Computed values

splitting of surface-bound CH₂C(C)CH₂ into surface-bound CH₂CC and CH₂ on the nitrogen-terminated (101̄1) face of the epsilon phase of TaN / rev-vdW-DF2 / C–C separation in the transition state of the bond undergoing scission: 2.35 Å / magnitude of the imaginary frequency at the transition state in the rigid-slab approximation: 242 cm⁻¹ / q_ads(TS), net Bader charge: -1.74 e / ZPE correction to the forward barrier: -0.11 eV
the reaction CCHCH(O)CCC* → CCCCHO* + CHC* on Mo(110) / rev-vdW-DF2 / C–C separation in the transition state of the bond undergoing scission: 1.96 Å / magnitude of the imaginary frequency at the transition state in the rigid-slab approximation: 266 cm⁻¹ / q_ads(TS), net Bader charge: -3.26 e / ZPE correction to the forward barrier: -0.06 eV